At the r2SCAN meta-GGA level, intermetallic MoPt₃ (Pmmn, #59) (+1.6% (100) biaxial strain) shows a density of states within about 0.2 eV of the Fermi level of 0.699 states/eV per atom, an energy relative to the unstrained cell of 11.91 meV/atom and a mean in-plane stress, positive in tension of 7.402 GPa. At the r2SCAN meta-GGA level, ZrTiC₂ (zirconium titanium carbide) (Pmmn, #59) shows a density of states within about 0.2 eV of the Fermi level of 0.132 states/eV per atom. According to DFT (PBEsol), intermetallic TaRuRhNi (Pmmm, #47) has a density of states within about 0.2 eV of the Fermi level of 0.858 states/eV per atom, a mean Fermi velocity of 3.446 10⁵ m/s, a shear modulus (Hill average) of 139.4 GPa, a Young's modulus (Hill average) of 358.6 GPa, a Drude plasma energy (mean over directions) of 5.121 eV and a resistivity times mean free path, ρλ (mean over directions) of 8.412 10⁻¹⁶ Ω m². At the MS-PBEl level, intermetallic BaCaMg (Imma, #74) shows a density of states within about 0.2 eV of the Fermi level of 1.149 states/eV per atom. At the DFT (PBEsol) level, intermetallic HfNb₂Mo (P4/mmm, #123) (applied [001]–[100] shear of +4.5%) shows a density of states within about 0.2 eV of the Fermi level of 1.186 states/eV per atom, a mean Fermi velocity of 4.322 10⁵ m/s, an energy relative to the unstrained cell of 4.590 meV/atom and a shear stress of 1.887 GPa. According to DFT (PBEsol), Co₂NiGe₂ (cobalt nickel germanide) (R3m, #160) (at a pressure of 12 GPa) has a density of states within about 0.2 eV of the Fermi level of 0.474 states/eV per atom. According to mBEEF, HfCoGe₂ (hafnium cobalt germanide) (P4/nmm, #129) (+4.5% (110) biaxial strain, out-of-plane dimension fixed) has a density of states within about 0.2 eV of the Fermi level of 0.441 states/eV per atom. According to r2SCAN meta-GGA, YAu2Zn3 (P6/mmm) has a density of states within about 0.2 eV of the Fermi level of 0.382 states/eV per atom, a Drude plasma energy (mean over directions) of 4.807 eV, a Drude plasma energy (in the basal plane) of 4.114 eV, a Drude plasma energy (along c) of 5.955 eV, a resistivity times mean free path, ρλ (mean over directions) of 16.16 10⁻¹⁶ Ω m² and a resistivity times mean free path, ρλ (in the basal plane) of 18.96 10⁻¹⁶ Ω m². At the N12 level, intermetallic CaMg₂Ag₂ (I4/mmm, #139) shows a density of states within about 0.2 eV of the Fermi level of 0.504 states/eV per atom. According to HSE06 hybrid DFT, ZrTi2W (P4/mmm) has a density of states within about 0.2 eV of the Fermi level of 1.202 states/eV per atom and a mean Fermi velocity of 3.558 10⁵ m/s. According to HSE06 hybrid DFT, Ba3MgAg2 (P4/mmm) has a density of states within about 0.2 eV of the Fermi level of 0.903 states/eV per atom, a shear modulus (Hill average) of 11.99 GPa, a Young's modulus (Hill average) of 29.69 GPa, an elastic constant C11 of 34.31 GPa, an elastic constant C12 of 10.84 GPa and an elastic constant C13 of 11.54 GPa. According to r2SCAN meta-GGA, RuCuP (ruthenium copper phosphide) (F4̄3m, #216) (in the unit cell of RuPdP) has a density of states within about 0.2 eV of the Fermi level of 0.521 states/eV per atom, a mean Fermi velocity of 6.028 10⁵ m/s, a Drude plasma energy (mean over directions) of 6.376 eV and a resistivity times mean free path, ρλ (mean over directions) of 8.374 10⁻¹⁶ Ω m². At the WC level, intermetallic W₂Ru (P4/mmm, #123) shows a density of states within about 0.2 eV of the Fermi level of 1.163 states/eV per atom. According to HSE06 hybrid DFT, intermetallic Ta₂W (I4/mmm, #139) has a density of states within about 0.2 eV of the Fermi level of 0.753 states/eV per atom and a mean Fermi velocity of 6.214 10⁵ m/s. According to PBEsol+U, intermetallic CaTi₂Ir₂ (I4/mmm, #139) has a density of states within about 0.2 eV of the Fermi level of 0.819 states/eV per atom. At the r²SCAN+rVV10+SOC level, CdPb2As2 (R-3m) shows a density of states within about 0.2 eV of the Fermi level of 0.273 states/eV per atom.